First-principles data

According to HSE06+D3, a sheet of Hf2TiSe6 [P-31m] (1 layer) has an electron affinity χ of 5.01 eV.

According to r²SCAN, the (100) facet of ordered InP0.25As0.75 [Pmn2_1] (4.3 Å film) has an electron affinity χ of 3.47 eV.